Zn5S3Te2 (C2)
functional: DFT-HSE06
d_min(Zn–first shell): 2.364 angstrom
distance from zinc to the furthest atom in its first coordination sphere: 2.636 angstrom